| Compound | Symmetry | Theory | Result | observed |
|---|---|---|---|---|
| monoclinic lithium titanium phosphide Li11TiP5 | Cm | DFT (r2SCAN) | density ρ 1.78 g/cm^3; ΔE vs. competing phases 19 meV/atom; cohesion energy 3.12 eV/atom | - |
| monoclinic bismuth copper indium oxide Bi2CuInO6 | P21/c | r2SCAN+rVV10 | density ρ 8.52 g/cm^3; ΔE vs. competing phases 85 meV/atom; cohesion energy 4.15 eV/atom | - |
| monoclinic calcium titanium telluride CaTi2Te5 | Cm | DFT (r2SCAN) | density ρ 5.43 g/cm^3; ΔE vs. competing phases 42 meV/atom; cohesion energy 3.91 eV/atom; electronic DOS g(EF) 0.25 per eV per atom | - |
| monoclinic Ti6VMn6Fe2Ga2Si | C2/m | DFT (r2SCAN) | density ρ 6.29 g/cm^3; cohesion energy 4.27 eV/atom; electronic DOS g(EF) 0.701 per eV per atom | - |
| triclinic AsF | P1 | r2SCAN+rVV10 | density ρ 4.07 g/cm^3; ΔE vs. competing phases 20 meV/atom; cohesion energy 3.48 eV/atom | - |
| monoclinic chromium tin oxide Cr2SnO5 | C2/c | r2SCAN+U+rVV10 | density ρ 5.99 g/cm^3; ΔE vs. competing phases 14 meV/atom | - |
| monoclinic Na3AcBi2Se4S2 | C2/m | DFT (r2SCAN) | density ρ 5.59 g/cm^3; ΔE vs. competing phases 25 meV/atom; cohesion energy 3.53 eV/atom | - |
| orthorhombic manganese titanium oxide MnTiO4 | Cmmm | r2SCAN+U | density ρ 4.68 g/cm^3 | - |
| triclinic barium silver tungsten telluride Ba2Ag2WTe5 | P-1 | DFT (r2SCAN) | density ρ 6.77 g/cm^3; ΔE vs. competing phases 54 meV/atom; cohesion energy 3.78 eV/atom; electronic DOS g(EF) 0.08 per eV per atom | - |
| triclinic copper zinc oxide Cu2Zn3O4 | P1 | DFT (r2SCAN) | density ρ 5.81 g/cm^3; ΔE vs. competing phases 59 meV/atom; cohesion energy 3.82 eV/atom; electronic DOS g(EF) 0.03 per eV per atom | - |
| monoclinic W-Fe-Bi compound WFeBi2 | C2/m | r2SCAN+rVV10 | density ρ 12.04 g/cm^3; ΔE vs. competing phases 230 meV/atom; cohesion energy 4.37 eV/atom; electronic DOS g(EF) 0.50 per eV per atom | - |
| tetragonal scandium manganese silicide ScMn2Si2 | I4/mmm | r2SCAN+rVV10 | density ρ 4.80 g/cm^3; ΔE vs. competing phases -11 meV/atom; cohesion energy 4.75 eV/atom; electronic DOS g(EF) 0.39 per eV per atom | - |
| hexagonal Ti-Nb-Mn-Al compound TiNbMn3Al | P63mc | DFT (r2SCAN) | density ρ 6.29 g/cm^3; ΔE vs. competing phases 19 meV/atom; cohesion energy 4.27 eV/atom; electronic DOS g(EF) 0.72 per eV per atom | - |
| orthorhombic YSbSe4 | Pnma | r2SCAN+rVV10 | density ρ 5.38 g/cm^3; ΔE vs. competing phases 11 meV/atom; cohesion energy 4.03 eV/atom | - |
| hexagonal Hf-Fe compound Hf2Fe17 | P63/mmc | DFT (r2SCAN) | density ρ 8.76 g/cm^3; ΔE vs. competing phases 75 meV/atom; cohesion energy 4.85 eV/atom; electronic DOS g(EF) 0.47 per eV per atom | - |
| CdI2-type SiS2 | - | r2SCAN+rVV10 | density ρ 2.79 g/cm^3; ΔE vs. competing phases 98 meV/atom; cohesion energy 4.31 eV/atom | SiS2 (Ibam): cohesive energy 4.21 eV per atom (heats of formation); SiS2 (orthorhombic, Ibam): density 2.04 g/cm³ |
| orthorhombic Au-Hg-In compound Au2HgIn | Pmmn | r2SCAN+rVV10 | density ρ 13.39 g/cm^3; ΔE vs. competing phases 7 meV/atom; cohesion energy 2.89 eV/atom; electronic DOS g(EF) 0.31 per eV per atom | - |
| monoclinic SrAlSbO4 | P21/c | DFT (r2SCAN) | density ρ 4.08 g/cm^3; ΔE vs. competing phases 148 meV/atom; cohesion energy 5.28 eV/atom | - |
| orthorhombic tantalum molybdenum carbide Ta2MoC2 | Fddd | DFT (r2SCAN) | density ρ 12.84 g/cm^3; ΔE vs. competing phases 90 meV/atom; cohesion energy 7.83 eV/atom; electronic DOS g(EF) 0.40 per eV per atom | - |
| orthorhombic Ag5BiSeS3 | Cmc21 | r2SCAN+rVV10 | density ρ 7.21 g/cm^3; ΔE vs. competing phases 20 meV/atom; cohesion energy 3.21 eV/atom | - |
| Mg4SnB2 | Cm | DFT (r2SCAN) | density ρ 3.38 g/cm^3; ΔE vs. competing phases 53 meV/atom; cohesion energy 3.35 eV/atom; electronic DOS g(EF) 0.28 per eV per atom | - |
| tetragonal magnesium niobium boride MgNb2B2 | P4/mbm | DFT (r2SCAN) | density ρ 6.15 g/cm^3; ΔE vs. competing phases 326 meV/atom; cohesion energy 5.75 eV/atom; electronic DOS g(EF) 0.47 per eV per atom | - |
| triclinic barium nickel oxide Ba5NiO2 | P-1 | DFT (r2SCAN) | density ρ 3.57 g/cm^3; ΔE vs. competing phases 102 meV/atom; cohesion energy 3.86 eV/atom; electronic DOS g(EF) 0.44 per eV per atom | - |
| tetragonal palladium niobium oxide PdNbO4 | I41md | DFT (r2SCAN) | density ρ 6.22 g/cm^3; cohesion energy 5.45 eV/atom | - |
| triclinic gold tungsten selenide AuWSe3 | P-1 | r2SCAN+rVV10 | density ρ 9.16 g/cm^3; ΔE vs. competing phases 39 meV/atom; cohesion energy 4.43 eV/atom; electronic DOS g(EF) 0.02 per eV per atom | - |
| orthorhombic silver oxide Ag2O3 | Fdd2 | DFT (r2SCAN) | density ρ 7.00 g/cm^3; ΔE vs. competing phases 82 meV/atom; cohesion energy 2.88 eV/atom | density 7.084 g/cm³ |
| hexagonal tantalum nitride Ta3N2 | P63/mcm | DFT (r2SCAN) | density ρ 15.41 g/cm^3; ΔE vs. competing phases 104 meV/atom; cohesion energy 7.75 eV/atom; electronic DOS g(EF) 0.50 per eV per atom | - |
| monoclinic zirconium carbide Zr4C3 | C2/m | DFT (r2SCAN) | density ρ 6.34 g/cm^3; ΔE vs. competing phases 5 meV/atom; cohesion energy 7.44 eV/atom; electronic DOS g(EF) 0.33 per eV per atom | - |
| trigonal BeInAlSiS6 | P31 | DFT (r2SCAN) | density ρ 2.94 g/cm^3; cohesion energy 4.15 eV/atom | - |
| tetragonal lanthanum cobalt germanide LaCo4Ge6 | I-42m | DFT (r2SCAN) | density ρ 7.86 g/cm^3; ΔE vs. competing phases 56 meV/atom; cohesion energy 4.45 eV/atom; electronic DOS g(EF) 0.44 per eV per atom | - |
| tetragonal barium nickel selenide BaNi3Se4 | I-42m | DFT (r2SCAN) | density ρ 5.83 g/cm^3; ΔE vs. competing phases 192 meV/atom; cohesion energy 3.93 eV/atom; electronic DOS g(EF) 0.67 per eV per atom | - |
| triclinic gallium carbide Ga2C | P-1 | DFT (r2SCAN) | density ρ 5.77 g/cm^3; ΔE vs. competing phases 127 meV/atom; cohesion energy 4.30 eV/atom; electronic DOS g(EF) 0.12 per eV per atom | - |